Computed values

r2SCAN run on Ca2PdGe3 (P6/mmm) finished: orbital-resolved DOS at EF for Ca 3d (eV⁻¹ per Ca atom) = 0.16, orbital-resolved DOS at EF for Pd 4d (eV⁻¹ per Pd atom) = 0.12, orbital-resolved DOS at EF for Ge 4s (eV⁻¹ per Ge atom) = 0.006, orbital-resolved DOS at EF for Ge 4p (eV⁻¹ per Ge atom) = 0.24
r²SCAN+rVV10 run on CsMnSe2 (C2/c) finished: B0 = 16 GPa
r²SCAN+U+rVV10 run on Cs3HgMn2Br9 (R3m) finished: calculated VBM–CBM gap = 1.76 eV
r2SCAN run on hexagonal Cu3Mg2Zn (P63/mmc) finished: number of electrons in occupied 3d states per Cu atom = 9.8, band center ε_3d − EF of occupied Cu states = -3.18 eV, number of electrons in occupied 3d states per Zn atom = 10, band center ε_3d − EF of occupied Zn states = -7.55 eV